DFT results

r²SCAN run on ordered TaIrSn₀.₅Ge₀.₅ (Pm), iridium-193 Mössbauer spectra finished: ⟨δ⟩ relative to Ir metal = 1.22 mm/s
r²SCAN run on HfIr₆Ga₅ (Immm), iridium-193 Mössbauer spectra finished: ⟨δ⟩ relative to Ir metal = -0.68 mm/s